Calculated properties

InAl7N8 (Cm), Sr on In's site, an ordered alloy | HSE06 hybrid DFT (remark: this charge state isn't settled) | nearest-neighbour Sr–N distance, charge state +2 2.27 Å | Sr displacement from the ideal lattice site, charge state +2 0.18 Å